Compound  Symmetry  Case  Method  Remark  Migration barrier for diffusion within the (001) plane (without zero-point energy) [eV]  Migration barrier for diffusion within the (001) plane (with zero-point energy from r2SCAN) [eV]
Nb$_{2}$N  P$\bar{3}$1m  fluorine diffusing interstitially  PBEsol on rescaled r²SCAN geometries  not checked against measurements; one hop wasn't confirmed by a DFT saddle, so a barrier may be higher  0.60  0.55